At the hybrid DFT (HSE06) level, an Y–Al defect pair (Y_Zr–Al_Zr) in monoclinic ZrO₂ (charge -1, spin 1/2, about C1 symmetry, nucleus: Zr with 7 O at 2.08 to 2.22 Å, 3.2 Å from the atom with the most spin) (remark: this charge is never the stable one; the isotropic part is numerically unsure by about 3 MHz; the isotropic part lacks core polarization) shows an isotropic ⁹¹Zr HFCC of 5.05 MHz.
According to rev-vdW-DF2//r2SCAN+rVV10, the reaction 1/2 O2(g) → O(surface) on 6.5 O atoms nm⁻² on initially bare Si₀.₅Ge₀.₅(100) with p(2×2) buckled dimers (1.23 nm^2 surface supercell) (remark: r2SCAN+rVV10 missed its lab check on metals; a rebuilt layer, which a real surface needn't reach; one random arrangement of the alloy) has a mean energy of reaction for building up this coverage from zero of -4.01 eV and an average reaction energy from 3.3 per nm² to this coverage of -4.24 eV.
At the harmonic transition-state theory on rev-vdW-DF2 level, the reaction Si2H6* → SiH3SiH2* + H* on Ir(111) precovered with 2.5 Me-amd per nm² (1.61 nm² cell, Me-amd: N,N'-dimethylacetamidinate) (remark: this method missed its lab check on clean surfaces' barriers; it may split as it lands; the saddle is mainly another motion than the bond's breaking; further bonds break past the saddle) shows a log10 of the forward rate coefficient in s⁻¹ at 200 °C of 8.5, a log10 of the forward rate coefficient in s⁻¹ at 300 °C of 9.0 and a log10 of the forward rate coefficient in s⁻¹ at 400 °C of 9.3.
According to DFT (r2SCAN), a Zn atom (bonded to 4 O; 3.28 Å from the defect) at an O vacancy holding one H (charge +1; as H on metal; the missing O was bonded to 2 Ga and 1 Zn; nearest metals Ga at 1.7 Å, Ga at 1.7 Å, Zn at 2.6 Å, Ga at 3.5 Å and Zn at 3.5 Å) in a-InGaZnO (In:Ga:Zn = 2:3:1) (remark: not checked against measurements; a learned potential made the glass; includes a lasting rearrangement of the glass; without the cell's charged background, about 0.2 eV higher per unit of positive charge; with the core hole its sign may differ) has a Zn 1s XPS binding energy shift (initial-state approximation) referenced to the mean of all Zn sites in the defect-free film of 0.22 eV and a change in the atom's initial-state Zn 1s binding energy on introducing the defect of 0.14 eV.
At the DD-PBE0 on HSE06 geometries level, Na on Al's site in wurtzite AlN (P63mc) (charge +2, spin 1, about C3v symmetry, nucleus: Al with 4 N at 1.86 to 1.92 Å, 1.92 Å from the atom with the most spin, mean of 3 alike) (remark: the ground state is unsure; may be spin-contaminated) shows a ²⁷Al CQ of 7.19 MHz and an integrated spin magnetization in the atom's Voronoi volume of -0.002 electrons.
According to RPBE//rev-vdW-DF2, the reaction MoH2Cp2* + H* → MoHCp2* + H2* on Si-terminated Mo5Si3(110) (remark: this method puts whole depositions too far uphill) has a ΔrE for separately adsorbed species of 0.07 eV.
According to r2SCAN with a full core hole, an O atom (neighbours Ga at 1.89 Å (which has 4 O), Ga at 1.92 Å (4 O), Zn at 2.04 Å (4 O), Zn at 2.06 Å (4 O)) in amorphous Ga-Zn oxide (Ga:Zn = 1:2) (defect-free, quenched sample 3, 1 eV broadening, energy scale calibrated to ZnO's measured peak) (remark: not checked against measurements; a learned potential made the glass) has a height of the only peak in the O K-edge absorption cross-section of 1.47 Mb.
At the HSE06 ΔSCF on r2SCAN+rVV10 geometries level, a surface O atom (bonded to 3 Hf; 3.7 Å below the adsorbate-free surface's top heavy atom) beside intact adsorbed HCHO on amorphous HfO₂ with 6.7 OH groups/nm² (areal coverage of 0.84 per square nanometer) (remark: its lab check passed, but had no case like this; one small patch, and a learned potential made the glass; at best metastable, as a reacted form is lower; a bond of the surface opens) shows an O 1s BE (vs. E_vac of the adsorbate-free surface, one-point calibration to experiment) of 534.40 eV and an O 1s chemical shift referenced to the substrate's own O 1s line of 0.05 eV.
According to hybrid DFT (HSE06), polar orthorhombic (Pca21) Hf₀.₅Zr₀.₅O₂ with Al on 6.25% of the cation sites and P on 6.25% of the cation sites (zero stress, single Hf₁₄Zr₁₄Al₂P₂O₆₄ SQS, single domain, axis 1 ∥ long axis, axis 3 ∥ P (fluorite reference)) (remark: not checked against measurements; uncertain, as one strain is very soft; functionals disagree widely) has a piezoelectric strain coefficient d33 of 0.2 pm/V.
At the r2SCAN ΔSCF on r2SCAN+rVV10 geometries level, an N atom (in C4H12HfN2; bonded to 2 C and Hf, and to Ti of the surface) of the adsorbed product of the step Hf(NMe2)3* → Hf(NMe2)2* + NMe2* (earlier: Hf(NMe2)4 dissociates at its bond to NMe2) on bare, unpassivated (101) surface of the anatase polymorph of TiO₂ (areal coverage of 0.86 per square nanometer) (remark: not checked against measurements; the product may have lower forms) shows a N 1s ΔBE (ref.: N bound to 2 C and 1 Hf in gaseous Hf[N(CH3)2]4) of 0.36 eV, an initial-state contribution to the N 1s core-level shift relative to N bonded to 2 C and Hf in gas-phase Hf(NMe2)4 of 1.77 eV and a screening component of ΔEB(N 1s) vs. N bound to 2 C and Hf in TDMAH vapor of -1.41 eV.
At the r2SCAN on r2SCAN+rVV10 geometries level, a Si atom (in H3NSi3; bonded to H, N and Si, and to 3 Ta of the surface; one of 2 alike) of reacted trisilylamine (split into H3NSi3 (on Ta) and 6 × H (on Ta)) on clean Ta(110) (areal coverage of 0.81 per square nanometer) (remark: other products may be lower) shows a Q_Bader of Si (ground state) of 0.76 e, a Bader atomic charge q(Si) in the core-hole final state, hole charge counted of 0.14 e, a ΔN_Bader of the adsorbate (core-hole state minus ground state, overestimates charge transfer) of 1.06 and a range of initial-state Si 2p3/2 core-level shifts among like atoms (max − min) of 0.23 eV.
According to r2SCAN+rVV10, HfN (100) surface, bare before adsorption, with 4.9 × 10¹⁴ F atoms/cm² adsorbed (0.81 nm^2 surface supercell) (remark: r2SCAN+rVV10's magnetism here may be an artefact) has a φ of 5.07 eV and a work function shift with respect to the unmodified surface of 2.62 eV.
At the r2SCAN+rVV10 level, a bilayer of WSiGeN4 (N-Ge-N-W-N-Si-N from the bottom) on WSi2N4 sliding from AbBcBbA BaAcAaB to AbBcBbA CbBaBbC stacking (anion positions in capital letters, lowest plane first, strained to remove the lattice mismatch) (remark: not checked against measurements) shows an interlayer binding energy (in AbBcBbA BaAcAaB stacking) of 30.00 meV/Å², a sliding barrier (out of AbBcBbA BaAcAaB stacking) of 40.94 meV per unit cell, a sliding barrier per area (out of AbBcBbA BaAcAaB stacking) of 5.548 meV/Å², a sliding barrier (out of AbBcBbA CbBaBbC stacking) of 1.30 meV per unit cell and a peak interlayer shear stress (out of AbBcBbA BaAcAaB stacking) of 1185 MPa.
According to hybrid DFT (HSE06), a Mg–Be defect pair (Mg_Si–Be_Si) in 4H-SiC (most stable configuration of each charge state) (remark: not checked against measurements) has a relaxation volume of the defect with charge 0 of 5.8 Å3, a slope of the defect formation energy versus biaxial strain in the (001) plane (tensile positive) for charge state 0 of -111 meV/%, a rate of change of the formation energy with uniaxial-stress tensile strain along [100], q = 0, lowest value over orientations of -101 meV/% and a highest slope of formation energy vs. tensile strain among defect orientations, uniaxial stress along [100], charge 0 of 24 meV/%.
According to DFT (r2SCAN), Hf₀.₇₅Zr₀.₂₅O₂, polar orthorhombic Pca21 structure, O sublattice 6.25% vacant with no charge compensation (zero stress, single Hf₂₄Zr₈O₆₀ SQS, homogeneous polarization switching via the tetragonal phase) (remark: not checked against measurements) has a barrier height for polarization switching of 83.0 meV per formula unit and an energy of the switched state referenced to the as-built state, dopants staying on the same sites of 11.6 meV per formula unit.
According to binary-encounter-Bethe (BEB) theory on G0W0 levels//ωB97X-D3(BJ), gaseous YBr (name: yttrium monobromide) (remark: not checked against measurements) has a total electron ionization cross section at 50 eV of 11.1 Å², a total electron ionization cross section at 70 eV of 10.6 Å², a total electron ionization cross section at 100 eV of 9.63 Å², a total electron ionization cross section at 200 eV of 6.96 Å², a total electron ionization cross section at 500 eV of 3.83 Å² and a total electron ionization cross section at 1000 eV of 2.26 Å².
According to TASK, an N vacancy with added 2 H near the interface of Al2O3 on GaN(0001) (0.9 Å into the GaN from interface 2, the N face, (000-1), of GaN against Al2O3) (remark: one site in one model; one charge is only metastable; the passivant doesn't stay bonded at the defect; the defect moves or rebonds away from this site; includes a wider rearrangement of the stack; an unsure charge correction; the same calculation in HSE06 missed its lab check) has a thermodynamic charge transition level ε(+4/+3) referenced to the GaN valence band maximum of -2.00 eV.
According to DFT (r2SCAN), Au interstitial migration in cubic Y₂O₃ (path: the lowest for long-range travel, charge -1) (remark: a rival form or path lies close; not checked against measurements) has a migration barrier at a hydrostatic volumetric strain of -1.5% of 1.549 eV, a migration barrier at a hydrostatic volumetric strain of +1.5% of 1.625 eV, a lowest migration barrier over all orientations under -2% biaxial strain in the (001) plane of 1.283 eV, a lowest migration barrier over all orientations under +2% biaxial strain in the (001) plane of 1.524 eV, an activation energy for migration in the most favorable orientation, uniaxially stressed along [110] to -1% strain of 1.576 eV and an activation energy for migration in the most favorable orientation, uniaxially stressed along [110] to +1% strain of 1.590 eV.
According to r2SCAN molecular dynamics, the In primary knock-on atom (PKA) in InP (F4̄3m) (primary knock-on atom with 4 bonds to phosphorus, 0 K simulation cell of 144 atoms, launched roughly 3° off [1̄1̄1̄] and 68° from head-on toward a bonded neighbor, launch line passing 2.2 Å from the phosphorus atom 4.4 Å ahead) (remark: may be off, as a trajectory didn't conserve energy well) has a maximum excursion d_max of the primary knock-on atom (PKA) following a recoil of 9.95 eV of 3.90 Å and a maximum excursion d_max of the primary knock-on atom (PKA) following a recoil of 10.9 eV of 5.36 Å.
According to DFT (r2SCAN), Fe in an interstitial position in sapphire (Al₂O₃) (net magnetization 1 μB (q = +3), 0 μB (q = +2)) (remark: the spin is unsure; a lower electronic state was found; such energies were too low in their lab check) has an Eem^vert (e⁻ capture, initial q = +3) of 4.69 eV, a vertical optical ionization energy, electron to the conduction band, initial charge state +2 of 6.86 eV, a photon energy of vertical emission on hole capture at charge +2, if radiative of 0.29 eV and a vertical photoionisation energy for hole release from charge state +3 of 2.46 eV.
According to ωB97M-V/SMD//B3LYP-D4, the breaking of the Mo-O bond in a cluster model of MoO₃, MoO₂(OH)-OMoO₂OH, on reaction with HF₂⁻ in the aqueous phase (pathway with the entering group first bound to the metal, at 1 M etchant with 4 more explicit waters) (remark: this method missed its lab check; the metal has fewer neighbors than in many solids, so may react far more easily than its film; the metal may hold too few waters; ωB97M-V's barriers on metals are below measured ones; forms with a further bridge, which can be much lower, were left out) has a ΔG‡ component at 25 °C from the electronic energy in vacuum of 8.0 kJ mol⁻¹, a continuum solvation term of the activation Gibbs energy ΔG‡ at 25 °C of 23.9 kJ mol⁻¹, a ZPE correction to the activation free energy at 25 °C of -3.8 kJ mol⁻¹, a thermal enthalpy term in the activation free energy at 25 °C of -0.9 kJ mol⁻¹ and a −TΔ‡S (25 °C) of -0.3 kJ mol⁻¹.
According to r2SCAN+rVV10//rev-vdW-DF2, the elementary step AlI₃* → AlI₂* + I* on the Al-terminated (110) surface of Al₃Ti at a preadsorbed Al coverage of 17.1 nm⁻² (cell cross-section 1.4 nm^2) (remark: the same calculation in rev-vdW-DF2 missed its lab check on clean surfaces' barriers; the top lies below the separated reactants or products) has an Ea,app (from the gas-phase reactant) of -1.46 eV and an ETS(covered) − ETS(clean), both relative to the gas phase of 1.01 eV.
At the LAK with a full core hole on r2SCAN geometries level, an O atom (of a hydroxyl; neighbours Ga at 1.86 Å (which has 4 O), Ga at 2.04 Å (5 O); H at 1.007 Å; 1.01 Å from the defect) at interstitial H (charge +1; as a hydroxyl; nearest metals Ga at 2.3 Å, Ga at 2.5 Å, Zn at 2.6 Å, Ga at 2.6 Å and Zn at 3.1 Å) in amorphous Ga-Zn mixed oxide with a molar Ga-to-Zn ratio of 5:1 (spectrum broadened by 1 eV, photon energies calibrated using the experimental ZnO peak) (remark: such values missed their lab check; a learned potential made the glass) shows an onset energy of the oxygen K-edge NEXAFS spectrum at the 0.25 Mb level of 533.25 eV, an O K-edge XAS centroid (528–548 eV) of 540.14 eV, an energy position of peak 1 of 3 in the O K-edge X-ray absorption near-edge structure of 534.3 eV, an O K-edge photoabsorption peak location (no. 2 of 3) of 540.4 eV and an energy of the 3rd of 3 peaks in the O K-edge XAS spectrum of 545.1 eV.
According to r2SCAN with half a core hole, an O atom (of a hydroxyl; neighbours In at 2.09 Å (which has 5 O), In at 2.28 Å (6 O), In at 2.41 Å (6 O); H at 0.972 Å; 0.97 Å from the defect) at interstitial H (charge +1; as a hydroxyl; nearest metals In at 2.5 Å, In at 2.5 Å, In at 2.8 Å, In at 3.0 Å and In at 3.3 Å) in a-InGaZnO (In:Ga:Zn = 4:1:1) (spectrum broadened by 1 eV, photon energies calibrated using the experimental ZnO peak) (remark: such values missed their lab check; a learned potential made the glass) has an onset energy of the oxygen K-edge NEXAFS spectrum at the 0.25 Mb level of 533.30 eV, an O K-edge XAS centroid (528–548 eV) of 539.90 eV, an energy position of peak 1 of 2 in the O K-edge X-ray absorption near-edge structure of 536.4 eV and an O K-edge photoabsorption peak location (no. 2 of 2) of 540.4 eV.
According to DFT (r2SCAN), Sn migration by the vacancy mechanism in W2C (P-31m) (on W's site, paired with a vacancy of W) has a Bader charge of Sn in the lowest-energy configuration of 0.31 e, a Sn magnetic moment in the lowest-energy configuration of 0 μ_B, a relaxation volume in the lowest-energy state of 1.1 Å3, a shortest Sn-C distance in the lowest-energy state of 2.59 Å and a shortest Sn-W distance in the lowest-energy state of 2.72 Å.
According to r2SCAN+rVV10 on rev-vdW-DF2 geometries, an ordered monolayer of the amine C12H27N (R-NH2 → RNH2*, R = dodecyl) on clean Ti(0001) (3.85 molecules/nm², 2 per cell) (remark: not checked against measurements; r2SCAN+rVV10's magnetism here may be an artefact) has a Φ_bare of 4.62 eV.
According to r2SCAN with semicore states, an O atom (bonded to 3 In and 1 Ga at 1.84 to 2.26 Å) in amorphous In-Ga oxide (In:Ga = 2:1) (defect-free, quenched sample 3) (remark: such values missed their lab check; a learned potential made the glass) has a C_Q (e²qQ/h) of ¹⁷O of 2.43 MHz.
According to rev-vdW-DF2, an adsorbed Cl atom on PtSi(011) with Si termination (lattice parameters ordered b < a < c, 1.3 atoms nm⁻² Cl, most stable position) has a maximum host-atom displacement of 0.10 Å and an elastic energy of the host crystal of 0.05 eV.
At the LC-ωPBE-D3(BJ)/SMD//B3LYP-D4 level, the aqueous cleavage of the Si-N bond of Si(OH)3-NHSiH3 (a cluster model of silicon nitride) by H3PO4 (2 further explicit waters, etchant at 1 mol/L, associative path) (remark: this method missed its lab check) shows a relative Gibbs energy of the pre-reactive complex (25 °C, separated reactants as zero) of 17.3 kJ mol⁻¹, a free energy of the Si–O bond-forming transition state TS1 relative to the isolated reactants at 25 °C of 37.0 kJ mol⁻¹, a ΔG(separated reactants → intermediate adduct) at 25 °C of -2.7 kJ mol⁻¹, a Gibbs energy of the Si–N cleavage transition state (TS2) at 25 °C measured from the reactants at infinite separation of 17.3 kJ mol⁻¹ and a Gibbs free energy of the product complex relative to the separated reactants at 25 °C of -40.5 kJ mol⁻¹.
At the LDA + Kubo-Greenwood on PBEsol geometries level, a-Co₂₀Si₈₀ (melt-quenched, parallel starting moments, static atoms, Mott two-current combination) (remark: the same calculation in PBEsol missed its lab check on glasses; spin mixing could raise it; such Si-rich glasses come out far too low; not fully relaxed; a learned potential made the glass) shows a ρ(T → 0) of 196 uOhm cm.
According to HSE06 on r2SCAN geometries, an In atom (bonded to 5 O; 2.69 Å from the defect) at interstitial H (charge +1; as a hydroxyl; nearest metals Zn at 2.3 Å, Zn at 2.3 Å, In at 2.5 Å, In at 2.6 Å and In at 2.7 Å) in amorphous In-Zn mixed oxide with a molar In-to-Zn ratio of 5:1 (remark: such values missed their lab check, which had only other elements; a learned potential made the glass) has a ¹¹⁵In C_Q of -170 MHz.
According to HSE06 on r2SCAN geometries, an In atom (bonded to 6 O; 3.37 Å from the defect) at interstitial H (charge -1; as H on metal; nearest metals Zn at 1.8 Å, In at 2.0 Å, Zn at 2.8 Å, Zn at 3.0 Å and In at 3.0 Å) in amorphous In-Zn mixed oxide with a molar In-to-Zn ratio of 1:2 (remark: such values missed their lab check, which had only other elements; a learned potential made the glass; usually not the lowest form at this charge) has a ¹¹⁵In C_Q of 203 MHz.